First-principles data

DFT-PBEsol run on NiPt₂CoSi₄ (space group #6) finished: volume = 13 Å³ per atom
PET-OMat-S (machine-learned potential) run on AlNbWC (space group #164) finished: bulk modulus B = 182 GPa
DFT (r2SCAN) run on AlGaB2N4 (space group Amm2), -2% uniaxial strain along [001] finished: hole conductivity effective mass (directional harmonic mean) = 0.617 mₑ, strain energy = 4.462 meV per atom, uniaxial stress (tension positive) = -8.340 GPa
DFT-PBE run on Al₆GaAs₆Sb (space group #160) finished: volume = 24 Å³ per atom